Formula & Symmetry & Theory & Result \\
\hline
Nb4P3 & Cmcm & r²SCAN & occupation n_4d per Nb atom 4.4; occupied Nb 4d band center relative to the Fermi level -3.08 eV; occupation n_3p per P atom 3.5; occupied P 3p band center relative to the Fermi level -4.58 eV \\
orthorhombic Cu$_2$Au$_3$Zn$_4$ & Immm, orthorhombic & r²SCAN & real part of the dielectric function at 633 nm -16; optical dielectric constant (imaginary part, 633 nm) 7.1 \\
orthorhombic Zr$_3$Zn$_2$Al$_3$ & Cmcm, orthorhombic & r²SCAN & single-crystal elastic constant C11 178 GPa; single-crystal elastic constant C12 81.6 GPa; single-crystal elastic constant C13 85.5 GPa; single-crystal elastic constant C22 226 GPa; single-crystal elastic constant C23 42.1 GPa; single-crystal elastic constant C33 215 GPa \\
NiRhPd & Pmm2 & r²SCAN & magnetic moment per atom 0.6 μ_B/atom \\
cubic MnCuZnGa & F$\bar{4}$3m, cubic & r²SCAN & occupation n_3d per Mn atom 5.7; occupied Mn 3d band center relative to the Fermi level -3.22 eV; occupation n_3d per Cu atom 9.8; occupied Cu 3d band center relative to the Fermi level -3.63 eV; occupation n_3d per Zn atom 10; occupied Zn 3d band center relative to the Fermi level -7.98 eV \\
Yb2Cu4As3 & P-62m & r²SCAN & ΔE$_f$ -0.7 eV/atom \\
tetragonal Cu$_2$NbGe & P4/mmm, tetragonal & r²SCAN & 3d-projected local density of states at the Fermi level per eV per copper atom 0.13; 4d-projected local density of states at the Fermi level per eV per niobium atom 1.00; 4s-projected local density of states at the Fermi level per eV per germanium atom 0.001; 4p-projected local density of states at the Fermi level per eV per germanium atom 0.080 \\
monoclinic Ta$_2$NbTe$_6$ & C2/m, monoclinic & r²SCAN+rVV10 & abs(C$_Q$) for Nb 41.4 MHz; max. NQR freq. (Nb) 6.50 MHz \\